Compound & Symmetry & System & Method & Result \\
\hline
V$_2$Pd$_9$Bi & No. 123 & neutral antisite Bi on the vanadium sublattice, supercell of 24 atoms & DFT-PBEsol & mean outward relaxation of the nearest neighbours around the defect 0.073 Å; maximum host-atom displacement 0.123 Å \\
β-lead dioxide & - & (100) slab, 7.5 Å slab & DFT-PBEsol & ionisation energy 7.62 eV \\